N12 run on RbSiH₃ [P2₁/m, #11] finished: hole conductivity effective mass (directional harmonic mean) = 1.033 mₑ, isotropic shear modulus μ (Hill approximation) = 6.23 GPa, Young's modulus (Voigt–Reuss–Hill average) = 15.34 GPa, Hill-averaged Poisson ratio = 0.231, vL (polycrystal) = 2.900 km s⁻¹, transverse wave speed cT in a polycrystalline solid = 1.715 km s⁻¹
PBEsol run on Ta-Cr-Ir compound Ta₂CrIr [P4/mmm, #123] finished: V/N = 15.1 Å3/atom
PET-OMAD-S (machine-learned potential) run on SrPtAl2Si [I4mm] (remark: without LO-TO splitting) finished: highest optical phonon frequency at Γ = 335 cm^-1
HSE06 run on Zr-Ta-Ag-Au compound Zr₄Ta₄Ag₃Au [I4mm, #107] finished: theoretical band gap = 0.00 eV
PBEsol run on CdSO₄ [Cmcm, #63] finished: Debye temperature from elastic constants = 354.4 K
PBEsol run on AlB3N4 [P-4m2], +3% uniaxial strain along [110] finished: strain energy Es = 8.626 meV atom⁻¹, uniaxial stress σ (positive in tension) = 14.25 GPa
HSE06 run on Ge₂Se₃ [R3̄m, #166] (remark: doubtful: it includes the strain energy of another functional's geometry) finished: E_f = -0.15 eV/atom
LDA run on Fe-Co-Mn compound FeCo₄Mn [P6/mmm, #191], -2.4% axial strain in the [0001] direction finished: theoretical band gap = 0.00 eV
MACE-MPA-0 (machine-learned potential) run on monoclinic HfO2 [P21/c] finished: E_f = -3.73 eV/atom; vs experiment: formation enthalpy -1144.7 kJ/mol (monoclinic, 298 K)
r2SCAN run on HfTi₂Si₆ (hafnium titanium silicide) [C222, #21] finished: E_f = -0.48 eV/atom
HSE06 run on AgInSeS [I2₁2₁2₁, #24] finished: theoretical band gap = 1.28 eV
OFR2 run on LuNbS₄ (lutetium niobium sulfide) [P2/c, #13] finished: V/N = 20.6 Å3/atom
HSE06 run on BaCu₂HfS₄ (barium copper hafnium sulfide) [I222, #23] finished: theoretical minimum direct energy gap = 2.537 eV
PET-MAD-S 1.6 (machine-learned potential) run on Ag-Au-Sn compound Ag₄AuSn [C2, #5], ε = -3.6% along [001], all other strain components zero finished: strain energy Es = 11.48 meV atom⁻¹, uniaxial stress σ (positive in tension) = -5.860 GPa
HSE06 run on Ca₂Cu₃Si (calcium copper silicide) [R3̄m, #166], fixed Ca₂Ir₃Si cell finished: theoretical band gap = 0.00 eV
r2SCAN run on Pb₂CdS₂Se [Cm, #8], (001) biaxial strain, ε = +3% finished: a-axis lattice constant = 18.26 Å, unit-cell parameter b = 4.385 Å, c lattice constant = 4.318 Å, ρ_calc = 6.684 g/cm³, average nearest-neighbor distance ⟨dNN⟩ = 2.680 Å, min. Pb–1NN distance = 2.747 Å